DFT results

Formula; Symmetry; System; Functional; Remark; Result
α-cristobalite SiO2(101) surface with 4.9 single silanol groups per nm²; -; "band of the symmetric B-Cl stretch of Cl bonded to B (mixed with the skeletal bend at B bonded to two Cl and O; motion of the slab's own bonds; one mode per cell) at the reacting site after the step O-H* + BCl3 → O-BCl2* + HCl, 1.6 nm² surface cell"; rev-vdW-DF2; "such values missed their lab check in r2SCAN+rVV10; the product may have lower forms; less sure, as it couples to atoms that were held"; harmonic wavenumber 513 cm-1
rhombohedral perovskite AlLaO3; -; substitutional N on the O site complexed with a missing La atom, charge +1, C1 symmetry, local vibrational mode: the 2nd highest of 2 found about its light atoms, an asymmetric O-N-O stretch; HSE06 at r2SCAN's lattice; its lab check passed, but had no case like this; harmonic wavenumber 965 cm-1
hydroxylated h-La2O3(0001) slab carrying 10.0 OH groups per nm²; -; band of the O-H stretch of weakly hydrogen-bonded OH bonded to Hf and two La (one mode per cell) at the reacting site before the step O-H* + O-HfCl3* → (O)2HfCl2* + HCl (earlier: HfCl4 binds at O-H and loses Cl as HCl), 1.2 nm² surface cell; rev-vdW-DF2; "such values missed their lab check in r2SCAN+rVV10; one of several forms of this termination"; harmonic wavenumber 3561 cm-1
baddeleyite (O2Zr); -; substitutional Nb on the Zr site complexed with H in an interstitial position, charge +1, C1 symmetry, local vibrational mode: the highest of 2, mainly a stretch of O-H; r²SCAN; -; "harmonic wavenumber 3479 cm-1; harmonic wavenumber (D in place of the defect's H) 2530 cm-1; harmonic wavenumber (¹⁸O in place of ¹⁶O at an O 0.98 Å from the defect's H) 3468 cm-1"
hexagonal GeO2; -; substitutional Si on the Ge site complexed with substitutional Si on the Ge site, charge 0, C1 symmetry, local vibrational mode: the 2nd highest of 16; HSE06 at r2SCAN's lattice; its lab check passed, but had no case like this; harmonic wavenumber 1066 cm-1
uncovered (0001) face of ruthenium; -; "band of the bend of CH bonded to two C and Ru (mixed with the C-C stretch of CH bonded to two C and Ru; the 4th highest in wavenumber of 7 such; one mode per cell) at the reacting site after the step C5H5* → C5H4* + H* (earlier: Cp is adsorbed alone), 1.0 nm² surface cell"; PBEsol; "such values missed their lab check in r2SCAN+rVV10; the product may have lower forms"; harmonic wavenumber 937 cm-1
zinc-blende GaAs; F-43m; N on As's site next to interstitial H, charge 0, C3v symmetry, local vibrational mode: the 3rd highest of 4, 2-fold degenerate; r²SCAN; -; "harmonic wavenumber 453 cm-1; harmonic wavenumber (64-site cell, one k-point) 457 cm-1; harmonic wavenumber (D in place of the defect's H) 441 cm-1; harmonic wavenumber (¹⁵N in place of ¹⁴N at the defect's N) 439 cm-1"
(0001)-oriented α-Al2O3 with a hydroxylated surface (15.3 bridging OH sites/nm²); -; "band of the skeletal bend at C bonded to O and Ru (mixed with the skeletal bend at Ru bonded to six C and O; the 2nd highest in wavenumber of 3 such; 2 modes per cell) at the reacting site after the step Ru(dmbd)(CO)3 → Ru(dmbd)(CO)2* + CO (dmbd = 2,3-dimethylbutadiene), 1.4 nm² surface cell"; r2SCAN+rVV10; "such values missed their lab check in r2SCAN+rVV10; the product may have lower forms; less sure, as it couples to atoms that were held"; harmonic wavenumber (intensity-weighted mean) 520 cm-1
bare Al(111); -; band of the umbrella of CH3 bonded to C (3 modes per cell) at the reacting site after the step Ru(dmbd)(CO)3 → Ru(dmbd)(CO)2* + CO* (dmbd = 2,3-dimethylbutadiene), 1.1 nm² cell; rev-vdW-DF2; "such values missed their lab check in r2SCAN+rVV10; the product may have lower forms"; harmonic wavenumber (intensity-weighted mean) 1347 cm-1
β-Si3N4(0001) with 6.0 NH2/nm² and 6.0 NH/nm²; -; "band of the twist of NH2 bonded to Hf and Si (mixed with the rock of NH2 bonded to Hf and Si; the lower in wavenumber of 2 such; one mode per cell) at the reacting site after the step N-H* + N-Hf(NH2)3* → (N)2Hf(NH2)2* + NH3 (earlier: HfCl4 binds at N-H and loses Cl as HCl, then NH3 replaces the grafted group's Cl with NH2, releasing HCl (three times)), 1.5 nm² surface cell"; r2SCAN+rVV10; "such values missed their lab check in r2SCAN+rVV10; the product may have lower forms"; harmonic wavenumber 892 cm-1
uncovered (111) face of iridium; -; band of the antisymmetric C-H stretch of CH2 bonded to C and Ir (one mode per cell) at the reacting site before the step Et* + H* → C2H6 (earlier: C2H6 dissociates at a bond to H), 1.0 nm² surface cell; PBEsol; such values missed their lab check in r2SCAN+rVV10; harmonic wavenumber 3010 cm-1
c-BN; -; native B interstitial, charge 0, C2v symmetry, local vibrational mode: the highest of 3, mainly a stretch of N-B; PBEsol at r2SCAN's lattice; -; harmonic wavenumber 1761 cm-1
zinc-blende GaSb; F-43m; Si on Sb's site next to interstitial H, charge 0, C3v symmetry, local vibrational mode: the 3rd highest of 4, 2-fold degenerate; HSE06 at r2SCAN's lattice; -; harmonic wavenumber (64-site cell, one k-point) 361 cm-1
wurtzite GaN; -; substitutional P on the N site complexed with a missing Ga atom, charge -3, Cs symmetry, local vibrational mode: the 2nd highest of 3, in a phonon gap; PBEsol at r2SCAN's lattice; its lab check passed, but had no case like this; harmonic wavenumber 404 cm-1
2H-S2W; P6_3/mmc, No. 194; substitutional N on the S site complexed with H in an interstitial position, 2H polytype, at the measured lattice, charge 0, C3v symmetry, local vibrational mode: the 2nd highest of 4, a bend or wag of H across its bond to N, 2-fold degenerate; PBEsol; -; harmonic wavenumber 875 cm-1
uncovered (110) face of molybdenum; -; "band of the C-H stretch of CH2 bonded to two Mo and O (the higher in wavenumber of 2 such; one mode per cell) at the reacting site after the step OMe* → H2C=O* + H* (earlier: OMe is adsorbed alone), 1.1 nm² surface cell"; r2SCAN+rVV10; "such values missed their lab check in r2SCAN+rVV10; the product may have lower forms"; "harmonic wavenumber 3018 cm-1; anharmonic wavenumber (Morse estimate) 2882 cm-1; harmonic wavenumber with D in place of H 2218 cm-1"
hydroxylated m-HfO2(-111) with 2.3 terminal and 2.3 bridging OH groups per nm²; -; "band of the bend of CH bonded to two C and Ru (the 4th highest in wavenumber of 4 such; 6 modes per cell) at the reacting site after the step O-H* + Ru(EtCp)(dmpd) → O-Ru(EtCp)* + Hdmpd (dmpd = 2,4-dimethylpentadienyl), 1.3 nm² surface cell"; PBEsol; "such values missed their lab check in r2SCAN+rVV10; the product may have lower forms"; harmonic wavenumber (intensity-weighted mean) 842 cm-1
zinc-blende GaP; -; substitutional Si on the Ga site complexed with a missing Ga atom, charge 0, Cs symmetry, local vibrational mode: the 2nd highest of 4; RPBE at r2SCAN's lattice; the ground state's spin is unsure; harmonic wavenumber (64-site cell, one k-point) 438 cm-1
otherwise Cl-covered Si(001)-2×1; -; "band of the Si-Si stretch of SiH bonded to two Cl and Si (mixed with the motion of the slab's own bonds; symmetric Si-Cl stretch of Cl bonded to Si; one mode per cell) at the reacting site after the step SiHCl3(g) → SiHCl2* + Cl* (at the two atoms of one dimer (bare Si and bare Si)), 2.4 nm² cell"; rev-vdW-DF2; "the product may have lower forms; less sure, as it couples to atoms that were held"; harmonic wavenumber 415 cm-1
4H-CSi; -; substitutional Mg on the Si site complexed with substitutional Ti on the Si site, 4H polytype, charge 0, C1 symmetry, local vibrational mode: the 2nd highest of 4, mostly of atoms other than the defect's Mg, in a phonon gap; r²SCAN; "its lab check passed, but had no case like this; the ground state's spin is unsure"; "harmonic wavenumber 668 cm-1; harmonic wavenumber (²⁶Mg in place of ²⁴Mg at the defect's Mg) 668 cm-1; harmonic wavenumber (¹³C in place of ¹²C at a C 2.12 Å from the defect's Mg) 655 cm-1"
uncovered (111) face of rhodium; -; "band of the antisymmetric Rh-O stretch of O bonded to C and three Rh (mixed with the skeletal bend at Rh bonded to O and 9 Rh; the lower in wavenumber of 2 such; one mode per cell) at the reacting site before the step OMe* + H* → MeOH (earlier: MeOH dissociates at a bond to H), 1.0 nm² surface cell"; PBEsol; such values missed their lab check in r2SCAN+rVV10; harmonic wavenumber 316 cm-1
β-Ga2O3; C2/m; C on O's site next to Ge on Ga's site, charge 0, at a 3-fold site of O and a 4-fold site of Ga, C1 symmetry, local vibrational mode: the highest of 2, mainly a stretch of Ge-C; PBEsol at r2SCAN's lattice; its lab check passed, but had no case like this; harmonic wavenumber 885 cm-1
cubic diamond (C); -; native C interstitial complexed with a native C interstitial, charge -1, C1 symmetry, local vibrational mode: the 3rd highest of 9 found about its light atoms, mainly a stretch of C-C; r²SCAN; -; "harmonic wavenumber 1746 cm-1; harmonic wavenumber (¹³C in place of ¹²C at both of the defect's C) 1710 cm-1; harmonic wavenumber (¹³C in place of ¹²C at a C 1.35 Å from the defect's C) 1722 cm-1"
hydroxylated wurtzite ZnO(0001) (5.6 bridging OH/nm²); -; band of the bend of OH bonded to Zn (one mode per cell) at the reacting site after the step O-H* + HfCl4 → O-HfCl3* + HCl, 1.1 nm² surface cell; r2SCAN+rVV10; "such values missed their lab check in r2SCAN+rVV10; the slab has an unscreened polarization field; the product may have lower forms"; "harmonic wavenumber 724 cm-1; harmonic wavenumber with D in place of H 546 cm-1"